formula	space group	theory	atomic volume [Å3/atom]
Sn₂GeSi	#187	SevenNet-l3i5 (machine-learned potential)	28.5
ScHfAuZn	#99	DFT-PBEsol	18.2